Formula; Symmetry; Method; Result
SnAu4Mn; P4/mmm; r2SCAN; maximum sphere-projected spin moment 4.27 μ_B
RhAgNa2O4; P2/m; r2SCAN; maximum sphere-projected spin moment 0.43 μ_B
SnNiF6; C2/m; r2SCAN+U; maximum sphere-projected spin moment 1.76 μ_B
OsLi3O4; P2/c; r2SCAN; maximum sphere-projected spin moment 1.24 μ_B
GaCrTa; Imma; r2SCAN; "maximum sphere-projected spin moment 2.24 μ_B; total energy of the lowest non-AM ordering minus that of the lowest AM ordering -115 meV per magnetic atom"
VFe3Ni12; P4/mmm; r2SCAN; maximum sphere-projected spin moment 3.24 μ_B
Mn2EuP2; P-3m1; r2SCAN; maximum sphere-projected spin moment 6.69 μ_B
IrRh2Fe; I-4m2; r2SCAN; maximum sphere-projected spin moment 3.26 μ_B
Co2HfP2; I4/mmm; r2SCAN; maximum sphere-projected spin moment 0.76 μ_B
MgAl4VO8; R3m; r2SCAN+U; maximum sphere-projected spin moment 2.16 μ_B
Ti3MoCo2; P4/mmm; r2SCAN; maximum sphere-projected spin moment 1.30 μ_B
VTi2Sr3O9; C2/m; r2SCAN+U; maximum sphere-projected spin moment 0.75 μ_B
Ga2CuO4; P4122; r2SCAN+U; "maximum sphere-projected spin moment 0.72 μ_B; total energy of the lowest non-AM ordering minus that of the lowest AM ordering -12 meV per magnetic atom"
Co2TlCsCl6; C2/c; r2SCAN+U+rVV10; "maximum sphere-projected spin moment 2.57 μ_B; total energy of the lowest non-AM ordering minus that of the lowest AM ordering -0.6 meV per magnetic atom"
CuMn2V3P6O24; P1; r2SCAN+U; maximum sphere-projected spin moment 4.32 μ_B
CuNa2Cl4; C2/m; r2SCAN+U; maximum sphere-projected spin moment 0.60 μ_B